Simulation summary

According to WC, Be₂ZnCd₃Se₆ [P1] has a calculated band gap of 1.2 eV.
According to rSCAN, SnGeSi₂O₈ [Immm] (sheared by +4.5% between the [001] and [100] axes) has a me* of 0.33 m0.
Experimentally, unstrained Al2O3 (phase not stated) has a band gap of 8.8 eV (approximate). According to HSE06@PBE, Al₂O₃ [R3m] ((0001)-plane biaxial strain: +0.75%) has a calculated band gap of 5.9 eV.
According to optB88-vdW, ScGa₃Al₂N₆ [Cm] (remark: doubtful: it includes the strain energy of another functional's geometry) has a ΔEf of -1.3 eV/atom.
According to optB88-vdW, Ti₂VCN₂ [P3̄m1] (+0.8% axial strain in the [0001] direction) (remark: doubtful) has a density of states within about 0.2 eV of the Fermi energy of 0.488 states/eV per atom.
At the rev-vdW-DF2 level, CuSn₃O₄ [P4mm] shows an average volume per atom of 17 Å³/atom.
At the rigid-ion Morse (force field) level, cubic BaTiO₃ (+3% axial strain in the [111] direction) shows an E_strain of 10.72 meV per atom and an axial stress under uniaxial loading (tensile positive) of 8.844 GPa.
According to DFT (PBE), Cd₂AsI [R3̄m] has a density of states within about 0.2 eV of the Fermi energy of 0.238 states/eV per atom and a mean Fermi speed of 5.698 10⁵ m/s.
At the DFT (r2SCAN) level, BaCaTi₂O₆ [P4/mmm] shows a ΔEf of -3.4 eV/atom.
According to DFT (PBE), ScBN₂ [P3m1] (remark: without LO-TO splitting) has a highest optical phonon frequency at Γ of 1062 1/cm.
Measurements on Mg2Cu (Fddd) find a band gap of 0 eV (metallic, no gap). At the LAK level, Mg₂Cu [Fddd] shows a calculated band gap of 0.0 eV.
According to DFT-LDA, GeSi₃ [R3m] ((0001)-plane biaxial strain: -2%) has a calculated min. direct gap of 1.512 eV.